Calculated properties

We ran RPBE on GaCuMg₄O₆ (P2/m) (at 8 GPa) and found that its calculated band gap is 0.46 eV.
When Sn₃ZrS₈ (Pm) is calculated with HSE06, the calculated band gap is 0.98 eV.
When Ba₃SeTe₂ (P-6m2) is calculated with HSE06@PBE, the calculated band gap is 2.50 eV.
We ran PBE0@PBE on HfSi₂N₄ (Imma) (on the lattice of GeSi2N4) and found that its calculated band gap is 2.43 eV.